[r²SCAN] CaHf12PbGe4C6 [P-6]: ρ = 11.40 g/cc, E_compound − E_competing phases = 165 meV atom⁻¹, atomisation energy per atom = 6.70 eV atom⁻¹, density of states at the Fermi energy = 0.36 per eV per atom
[r²SCAN] 2H-GaS: ρ = 3.74 g/cc [measured: density = 3.864 g/cm³]
[r²SCAN] monoclinic Sc8Gd7BaO15F [Cm] (remark: the magnetic order is undecided): total magnetic moment per atom = 0.2 μ_B/atom
[HSE06+D3] skippenite (Bi2TeSe2) [R-3m]: total magnetic moment per atom = 0.0 μ_B/atom